MACE-MPA-0 (machine-learned potential) gives Gd substituting for Sc in rock-salt ScS (Fm-3m) (1 in 16) a substitution energy E_sub of -0.10 eV.
vdW-DF-cx gives lead at the silicon position (Pb(Si)) in SiSTe (P1̄, #2) (1 in every 12 substituted) (remark: doubtful: it includes the strain energy of another functional's geometry) a substitution energy E_sub of 0.88 eV.
HISS predicts that a neutral hafnium vacancy (V(Hf)) (site 1 of 2) in Hf₄MoC₃N₂ (R3̄m, #166) (periodic cell with 30 atoms) has a density of electronic states g(E) within roughly 0.4 eV on either side of the Fermi level of 0.162 states/eV per atom.
r2SCAN meta-GGA gives ScFe₄P₂ (0 0 1) (P4₂/mnm, #136) (3.5 Å thin film) a specific surface energy of 1.96 J/m2.
DFT (PBEsol) gives a neutral cobalt vacancy (V(Co)) (next to 4 B, 4 Co, 4 Fe and 3 Ni) in Fe₄Co₃NiB₄ (Amm2, #38) (periodic cell with 36 atoms) a density of electronic states g(E) within roughly 0.4 eV on either side of the Fermi level of 0.914 states/eV per atom, a spin polarisation near the Fermi level of -26.94 %, a total magnetic moment per cell of 26.65 Bohr magnetons and a largest on-site spin moment of 1.752 Bohr magnetons.
MACE-MPA-0 (machine-learned potential) gives Ti₂ZrCoRh₂ (I4mm, #107) a B_0 of 163 GPa.
DFT (PBEsol) predicts that MnHgSe₂ (R3̄m, #166) has a density of electronic states g(E) within roughly 0.2 eV on either side of the Fermi level of 0.357 states/eV per atom, a mean Fermi speed of 3.424 10⁵ m/s, a spin polarisation near the Fermi level of -37.88 % and a largest on-site spin moment of 2.671 Bohr magnetons.
DFT-LDA gives a neutral tellurium-on-zinc antisite defect (Te(Zn)) in KLiZnTe₂ (I4̄m2, #119) (25-atom simulation cell, with respect to the elemental phases) (remark: doubtful: it includes the strain energy of another functional's geometry) a formation enthalpy of 1.64 eV.
RS-DDH predicts that zinc at the bismuth position (Zn(Bi)) in Cs₂LaBiSe₄ (P2/m, #10) (1 in every 4 substituted) (remark: doubtful: the k-mesh, or the interpolation on it, may be too coarse) has a calculated maximum gap around the Fermi energy of 2.497 eV and a calculated ε(lowest unoccupied) − ε(highest occupied) of 0.051 eV.
EAM (force field) gives FeCo₂ (P3̄m1, #164) a cell volume per atom of 11.3 Å³ per atom.
r2SCAN+rVV10 predicts that a neutral tungsten-on-zirconium antisite defect (W(Zr)) (site 3 of 3) in Zr₃W₃Al₂C₄ (P3m1, #156) (periodic cell with 48 atoms) has a density of electronic states g(E) within roughly 0.4 eV on either side of the Fermi level of 0.404 states/eV per atom.
DFT (PBEsol) predicts that SrRuSb₂ (1 0 0) (P4/nmm, #129) (4.4 Å thin film) has a CBM depth below vacuum of 3.98 eV.
DFT (PBEsol) gives ZrPo (101̄0) (P6₃/mmc, #194) (13.0 Å thin film) an E_vac − E_F of 3.59 eV.
PET-MAD-S 1.6 (machine-learned potential) predicts that B₂NP (Pmn2₁, #31) has a B_0 of 224 GPa.
r2SCAN meta-GGA gives indium at the aluminum position (In(Al)) in Ba₂ZnAl (R3m, #160) (1 in every 7 substituted) a density of electronic states g(E) within roughly 0.4 eV on either side of the Fermi level of 0.975 states/eV per atom.
EV93 predicts that ZnCN₂ (1 1 0) (I4̄2d, #122) (9.3 Å thin film) has a CBM depth below vacuum of 2.15 eV.
HSE06 hybrid DFT predicts that K₂TaNbO₆ (I4mm, #107) has a calculated bandgap of 3.20 eV. Experiment gives KTa0.5Nb0.5O3 (alloy) a band gap of 3.6 eV.
DFT (PBEsol) gives germanium at the silicon position (Ge(Si)) in a sheet of SiP (1 in every 32 substituted) a CBM depth below vacuum of 4.57 eV.
HISS gives the neutral copper interstitial (Cuᵢ) in FrAgF₅ (C2/m, #12) (periodic cell with 28 atoms) a density of electronic states g(E) within roughly 0.4 eV on either side of the Fermi level of 0.122 states/eV per atom.
DFT (PBEsol) predicts that CaZnW₂O₈ (I4̄, #82) (remark: doubtful) has a hole effective mass m_h* harmonically averaged over directions of 2.007 m_e.
BEEF-vdW predicts that AgIn₂SbTe₂ (I4̄m2, #119) has a cell volume per atom of 36.7 Å³ per atom.
SevenNet-0 (machine-learned potential) gives a neutral antimony-on-phosphorus antisite defect (Sb(P)) in ordered AlP₀.₂Sb₀.₈ (I4̄, #82) (40-atom simulation cell, with respect to the elemental phases) a formation enthalpy of 0.74 eV.
r2SCAN meta-GGA predicts that Hf₂V₂C₃ (C2/m, #12) has a density of electronic states g(E) within roughly 0.4 eV on either side of the Fermi level of 0.393 states/eV per atom.
rev-vdW-DF2 predicts that the neutral carbon interstitial (Cᵢ) in TiVW₄N₆ (Pm, #6) (24-atom simulation cell, with respect to the elemental phases) (remark: doubtful: it includes the strain energy of another functional's geometry) has a formation enthalpy of 5.37 eV.
MS-B86bl predicts that a neutral Al-on-Ga antisite in CuGa4AlO8 (F-43m) (28-atom cell) has a density of electronic states g(E) within roughly 0.4 eV on either side of the Fermi level of 0.479 states/eV per atom.
DFT (PBEsol) predicts that the (110) surface of NiMoO4 (Cmcm) (14.1 Å film) has a net magnetization of 0.33 μB/atom.
r2SCAN meta-GGA predicts that gold at the platinum position (Au(Pt)) (next to 2 Ga, 8 Pt and 2 Ti) in TiPt₆Ga (P4/mmm, #123) (1 in every 24 substituted) has a unit-cell parameter a of 3.924 Å, a c lattice constant of 7.828 Å, a mean distance between the dopant and its 12 nearest neighbours of 2.801 Å and a per-atom volume change ΔV/V_0 of 0.522 %.
HSE06 hybrid DFT predicts that a neutral cobalt vacancy (V(Co)) in CoPdZn₆ (P4/mmm, #123) (periodic cell with 32 atoms) has a density of electronic states g(E) within roughly 0.4 eV on either side of the Fermi level of 0.308 states/eV per atom.
MS-B86bl gives a neutral Co-on-Fe antisite (site 1 of 2) in Fe3Co4 (I4/mmm) (35-atom cell) a density of electronic states g(E) within roughly 0.4 eV on either side of the Fermi level of 0.554 states/eV per atom, a spin polarisation near the Fermi level of -48.57 %, a total magnetic moment per cell of 78.3 Bohr magnetons and a largest on-site spin moment of 2.910 Bohr magnetons.
mBEEF gives CaInN (P4/nmm, #129) a density of electronic states g(E) within roughly 0.4 eV on either side of the Fermi level of 0.141 states/eV per atom.
HSE06 hybrid DFT predicts that NaAgF₂ (1 0 0) (C2/m, #12) (10.9 Å thin film) has an ionization energy of 6.84 eV.
DFT (PBEsol) predicts that MgSc4Cu5 (P4/mmm) has a density of electronic states g(E) within roughly 0.4 eV on either side of the Fermi level of 0.733 states/eV per atom.